1. zinc-blende GeSi (F4̄3m, cubic), C_Ge: r2SCAN with HSE06 band edges single stable charge state of the dopant 0.00 e
2. alpha-germanium telluride, Sr_Ge: r2SCAN+rVV10 with HSE06 band edges (remark: this method missed its lab check) single stable charge state of the dopant 0.00 e
3. α-arsenic telluride (C2/m, monoclinic), P_As, 4i Wyckoff site, 3 Te neighbours, mean distance 2.67 Å: DD-RSH-CAM (remark: this method missed its lab check) single stable charge state of the dopant 0.00 e
4. zinc-blende aluminum arsenide, Sb_As: r2SCAN with HSE06 band edges single stable charge state of the dopant 0.00 e
5. zinc-blende GaSb (F-43m), Al on Ga's site: DFT-HSE06 single stable charge state of the dopant 0.00 e